DFT results

HSE06 gives a missing N atom next to a Si antisite on the N site in β-trisilicon tetranitride in P63/m (charge +1, spin 1/2, on the N site with 3 Si at a mean 1.73 Å and the N site with 3 Si at a mean 1.74 Å, about C1 symmetry, nucleus: Si with 3 N at 1.73 Å, with the most spin) (remark: the isotropic part lacks core polarization) a ²⁹Si A-tensor principal component of least magnitude of -401 MHz, a median-magnitude eigenvalue of A(²⁹Si) of -403 MHz and a largest-magnitude principal value of the ²⁹Si hyperfine tensor of -506 MHz. HSE06 predicts that In on Si's site next to a vacancy of Si in diamond cubic Si in Fd-3m (charge -2, spin 1/2, about C2h symmetry, nucleus: Si with 4 Si at 2.35 to 2.37 Å, 2.35 Å from the atom with the most spin, mean of 4 alike) (remark: the isotropic part lacks core polarization) has a ²⁹Si A-tensor principal component of least magnitude of 2.66 MHz, a median-magnitude eigenvalue of A(²⁹Si) of 3.07 MHz and a largest-magnitude principal value of the ²⁹Si hyperfine tensor of -3.74 MHz. HSE06 gives B at the Si position next to As at the Si position in α-quartz silicon dioxide (charge +1, spin 1/2, about C1 symmetry, nucleus: Si with 4 O at 1.60 to 1.65 Å, 3.32 Å from the atom with the most spin) (remark: HSE06, which gave the structure, may spread the hole too far; the isotropic part lacks core polarization) a ²⁹Si A-tensor principal component of least magnitude of 11.9 MHz, a median-magnitude eigenvalue of A(²⁹Si) of 13.1 MHz and a largest-magnitude principal value of the ²⁹Si hyperfine tensor of 13.9 MHz. HSE06 predicts that a N antisite on the O site in sinoite (disilicon dinitride oxide) (charge +1, spin 1, about Cs symmetry, nucleus: Si with 1 O at 1.62 Å and 3 N at 1.71 to 1.74 Å, 4.17 Å from the atom with the most spin, mean of 2 alike) (remark: HSE06, which gave the structure, may spread the hole too far; the isotropic part lacks core polarization) has a ²⁹Si A-tensor principal component of least magnitude of -1.77 MHz, a median-magnitude eigenvalue of A(²⁹Si) of -1.95 MHz and a largest-magnitude principal value of the ²⁹Si hyperfine tensor of -2.96 MHz. HSE06 gives As on Si's site next to N on C's site in 4H-SiC in P63mc (4H polytype, charge +1, spin 1/2, on the hexagonal site of C and the quasi-cubic site of Si, about Cs symmetry, nucleus: Si with 4 C at 1.86 to 1.89 Å, 3.02 Å from the atom with the most spin, mean of 2 alike) (remark: the isotropic part lacks core polarization) a ²⁹Si A-tensor principal component of least magnitude of -28.0 MHz, a median-magnitude eigenvalue of A(²⁹Si) of -28.8 MHz and a largest-magnitude principal value of the ²⁹Si hyperfine tensor of -34.5 MHz.